Computed values

Calculations on the complex formed by a vacant O site and Ge-site Al in rutile germanium oxide (charge 0, spin 1/2, about C2v symmetry, nucleus: Ge with 6 O at 1.86 to 1.93 Å, 3.41 Å from the atom with the most spin) with r²SCAN on HSE06 geometries (remark: this charge is never the stable one; the isotropic part lacks core polarization) yield a ⁷³Ge Fermi contact hyperfine interaction of -41.6 MHz and an anisotropic ⁷³Ge hyperfine coupling constant b (A∥ = a + 2b) of -1.51 MHz.

With r²SCAN on HSE06 geometries, we obtain for substitutional Ag in diamond-cubic germanium (at the measured lattice, charge -2, spin 1/2, about Cs symmetry, nucleus: Ge with 4 Ge at 2.44 to 2.45 Å, 3.99 Å from the atom with the most spin, mean of 3 alike) (remark: probably depends on the cell's size; sensitive to the k-mesh; the isotropic part lacks core polarization) a ⁷³Ge Fermi contact hyperfine interaction of -7.52 MHz and an anisotropic ⁷³Ge hyperfine coupling constant b (A∥ = a + 2b) of -1.26 MHz.

Calculations on Si-site Fe in zincblende SiGe (an ordered alloy, charge -2, spin 2, about Td symmetry, nucleus: Ge with 4 Si at 2.40 Å, 9.09 Å from the atom with the most spin, mean of 12 alike) with DD-PBE0 on HSE06 geometries (remark: the isotropic part lacks core polarization) yield a ⁷³Ge Fermi contact hyperfine interaction of 1.22 MHz and an anisotropic ⁷³Ge hyperfine coupling constant b (A∥ = a + 2b) of -0.02 MHz.